Crystal, Symmetry, System, Method, Remark, Result
V₃Sb₂, No. 166, -, MS2, doubtful: it includes the strain energy of another functional's geometry, E_f -0.26 eV/atom
MoAl₅, No. 182, "Ga-on-Al substitution (site 2 of 3), sublattice concentration 1/30", SCAN, doubtful: it includes the strain energy of another functional's geometry, ΔE_sub 0.37 eV
ordered MgSn₀.₅Si₀.₅N₂, No. 5, -, DFT (PBEsol), -, unit cell dimension a 10.05 Å; length of lattice vector b 4.714 Å; unit cell dimension c 9.311 Å
titanium(III) oxyfluoride (TiOF), No. 166, "(0001) surface, 5.8-Å-thick slab", DFT (PBE), doubtful: it includes the strain energy of another functional's geometry, surface formation energy 0.08 J m-2
ordered SrCaSi₀.₅Ge₀.₅, No. 31, "(100) surface, 4.9-Å-thick slab", PW91, doubtful: it includes the strain energy of another functional's geometry, surface formation energy 0.54 J m-2
Ti₃Hf₂C₂N₃, No. 139, "P-on-C substitution, 10% P-doped", DFT (PBE), -, electronic density of states near the Fermi level (within about 0.4 eV) 0.349 states/eV per atom
WNbSe2Te2, P3m1, "Ta substituting for Nb, 1 in 4", PBE+D3(BJ), -, unit cell dimension a 3.453 Å; unit cell dimension c 13.23 Å; average of the 6 shortest interatomic distances from the doping site 2.673 Å; relative variation of the volume per atom 0.155 %
SnSi₅C₆, No. 156, "neutral Li interstitial, 48-atom supercell", PBE+D3(BJ), doubtful, total magnetic moment per cell 0.087 μB; largest local spin magnetic moment μ_spin 0.009 μB
LiBe₂PbGe, No. 129, -, WC, -, electronic density of states near the Fermi level (within about 0.4 eV) 0.185 states/eV per atom
TiSn₃S₇Se, No. 8, -, PET-OMat-S+D3(BJ) (machine-learned potential), -, atomic volume 22.0 Å3/atom
CsGaS2-mC16, C2/c, "(001) surface, 8.3 Å film", vdW-DF-cx, -, computed minimum direct band gap 2.499 eV
Ni3RuSi8, Pm-3m, -, DFT (r2SCAN), -, "E_mix (ref. NiSi₂ and RuSi₂, both Fm3̄m) -59.35 meV/atom"